At the r2SCAN level, an O atom (bonded to 3 In and 1 Zn at 1.96 to 2.44 Å) in amorphous In-Zn oxide (In:Zn = 1:5) (defect-free, quenched sample 5) (remark: such values missed their lab check; a learned potential made the glass) shows a C_Q(¹⁷O) of 2.69 MHz and an electric field gradient asymmetry parameter of 0.44. At the RPBE on rescaled r2SCAN geometries level, interstitial F (F_i) in niobium metal (Nb) (Im-3m) (P_F2 = 1 bar, solid solution only, compounds not considered) (remark: not checked against measurements; beyond the dilute limit, so only a formal value) shows a log₁₀ solubility of F (F/host atomic ratio) at 100 °C of 14.9, a log₁₀ solubility of F (F/host atomic ratio) at 400 °C of 6.6 and a log₁₀ solubility of F (F/host atomic ratio) at 800 °C of 2.9. According to r2SCAN+rVV10, N adatom on clean GaSb(110) (coverage of 0.63 × 10¹⁴ cm⁻²) (remark: a bond of the surface opens) has a shortest bond from adsorbate N to surface Sb of 2.04 Å and a shortest bond from adsorbate N to surface Ga of 1.88 Å. According to HSE06, a Hf atom occupying an Al lattice site (HfAl) in w-aluminum nitride (charge 0, spin 1/2, about Cs symmetry, nucleus: N with 3 Al at 1.87 to 1.90 Å and 1 Hf at 2.12 Å, 2.12 Å from the atom with the most spin) has a ¹⁴N principal hyperfine coupling constant (smallest in magnitude) of 13.3 MHz, a ¹⁴N HFC principal value A_ii (second largest in magnitude) of 13.4 MHz, a largest-magnitude principal value of the ¹⁴N hyperfine tensor of 17.4 MHz and a core polarisation term of the ¹⁴N isotropic HFCC of -0.86 MHz. At the HSE06 on r2SCAN+rVV10 geometries level, vacancy-compensated Gd-doped Pca2₁ HfO2, Gd on 12.5% of cation sites and vacancies on 3.12% of O sites ((111) thin film, +2% epitaxial strain, one Hf28Gd4O62 SQS supercell, lowest unconstrained path found for ferroelectric switching of 32 f.u.) (remark: not checked against measurements) shows an energy barrier for polarization reversal of 35.2 meV per formula unit. At the optB88-vdW//rev-vdW-DF2 level, the SiHCl3* → SiHCl2* + Cl* step on a RhSi(011) surface (MnP type, b < a < c) terminated by Si and precovered with 12.6 Si atoms per nm² (surface cell area 1.58 nm²) (remark: the same calculation in rev-vdW-DF2 missed its lab check on clean surfaces' barriers; the search may have missed a lower arrangement of the layer; the saddle is mainly another motion than the bond's breaking) shows a forward barrier E_a,fwd, referenced to the adsorbed reactant of 0.41 eV and a transition-state energy referenced to the vapour-phase reactant of -0.13 eV. At the G0W0@ωB97X-D3(BJ)//ωB97X-D3(BJ) level, gaseous CuCl(thf) (name: chloro(tetrahydrofuran)copper) (remark: not checked against measurements) shows an ionisation energy of occupied level 19, counted from the highest, degenerate levels grouped of 25.1 eV, an ionisation energy of occupied level 20, counted from the highest, degenerate levels grouped of 26.1 eV and an ionisation energy of occupied level 21, counted from the highest, degenerate levels grouped of 33.6 eV. At the HSE06 level, Os on In's site in bixbyite In2O3 (Ia-3) (charge +1, spin 1, on the In site with 6 O at a mean 2.18 Å, about Ci symmetry, nucleus: O with 1 Os at 2.05 Å and 3 In at 2.19 to 2.26 Å, 2.05 Å from the atom with the most spin, mean of 2 alike) shows a smallest-magnitude principal value of the ¹⁷O hyperfine tensor of 1.75 MHz, a ¹⁷O HFC principal value A_ii (second largest in magnitude) of 4.04 MHz, a principal component of A(¹⁷O) with the largest absolute value of -4.77 MHz and an A_iso^core(¹⁷O) of 1.00 MHz. According to r2SCAN + T-matrix and Boltzmann transport, a Fe atom occupying an In lattice site (FeIn) in indium gallium zinc oxide (ZnInGaO4) (R3m) (ordered structure, charge state +1, 4 unpaired electrons, phonon-carrier scattering neglected, defect concentration 1×10²⁰ cm⁻³, T = 300 K, RTA) (remark: this method missed its lab check on dopants that give free carriers; the defect's scattering is probably a little low; leaves out scattering by the defect's spin or reorientation; the change in the bonds probably reaches beyond the atoms calculated; the real, disordered material conducts heat much less well) has a phonon frequency at 50% cumulative lattice thermal conductivity of 1.5 THz and a MFP below which phonons contribute 50% of the lattice thermal conductivity of 230 nm. According to r2SCAN, an O atom (bonded to 1 In and 3 Zn; to 1 In and 2 Zn without the defect; 2.96 Å from the defect) at an O vacancy holding one H (charge +1; as H on metal; the missing O was bonded to 4 Zn; nearest metals Zn at 1.9 Å, Zn at 2.0 Å, Zn at 2.0 Å, Zn at 3.0 Å and Zn at 3.5 Å) in amorphous oxide of In and Zn in the atomic ratio 1:3 (remark: such values missed their lab check; a learned potential made the glass) has a C_Q(¹⁷O) of 4.66 MHz and an electric field gradient asymmetry parameter of 0.86. According to ωB97X-D3(BJ), the product complex of the gas-phase ligand exchange Cu(acac)2 + Si2H6 → CuH(acac) + CH3C(O)CHC(CH3)OSiH2SiH3 (doublet; acac: acetylacetonate) has a Si–O distance (bond formed in the reaction) of 1.70 Å and a Mayer bond order of the new Si–O bond made by the reaction of 1.08. According to r2SCAN, zirconium mononitride (ZrN) (Fm-3m) (stretched along [111] with all other stress components relaxed to a constant 2 GPa hydrostatic tension, stress and strain in excess of their hydrostatic values) (remark: past the first instability in r2SCAN) has a ΔV/V_0 at 35% tensile strain of 24.6 %, a ΔV/V_0 at 37.5% tensile strain of 27.1 %, a ΔV/V_0 at 40% tensile strain of 29.7 %, a ΔV/V_0 at 42.5% tensile strain of 31.8 %, a ΔV/V_0 at 45% tensile strain of 34.1 % and a ΔV/V_0 at 47.5% tensile strain of 36.0 %. At the LAK on r2SCAN geometries level, an O atom (bonded to 2 In and 2 Zn; 3.86 Å from the defect) at interstitial H (charge +1; as a hydroxyl; nearest metals Zn at 2.4 Å, In at 2.6 Å, In at 2.8 Å, In at 2.9 Å and In at 3.0 Å) in amorphous In-Zn oxide (In:Zn = 2:1) (remark: such values missed their lab check; a learned potential made the glass; the structure isn't a minimum in HSE06; the sign means little, as η is near 1) shows a C_Q(¹⁷O) of -2.22 MHz. According to r2SCAN, a free-standing 1.11 nm thick (001) film of nickel monosilicide (NiSi) (Pnma) (slab of 16 atomic layers cleaved to leave Si 0.59 Å above the underlying Ni plane on each face, upper face carrying an ordered array of 5.9 F adatoms per nm²) (remark: not checked against measurements) has an energy of adsorption per fluorine atom from 1/2 F2, negative when bound, neglecting zero-point vibrations of -4.66 eV. According to r2SCAN on r2SCAN+rVV10 geometries, a Cl atom (bonded to Si of the surface) of reacted TiCl4 (split into Cl3Ti (on Ge and Si) and Cl (on Si)) on (100)-oriented Si0.5Ge0.5 with a bare surface (tilted dimers, p(2×2) superstructure) (coverage 0.82 × 10¹⁴ cm⁻²) (remark: one random arrangement of the alloy; other products may be lower) has an atoms-in-molecules (AIM) charge on Cl in the ground state of -0.77 e, a Bader atomic charge q(Cl) in the core-hole final state, hole charge counted of -0.03 e and an increase in the adsorbate's Bader electron population with the core hole (an overestimate of the charge transfer) of 0.16. According to HSE06 on r2SCAN geometries, α-Ga2O3 (R-3c) doped with W on 6.25% of the Ga sites (2.6×10²¹ cm⁻³) (periodic charge-neutral doping, pristine r2SCAN lattice constants, SOC not included) (remark: not checked against measurements; one dopant per cell can't show mixed charge states) has a host-band free-carrier count per dopant of 0.00.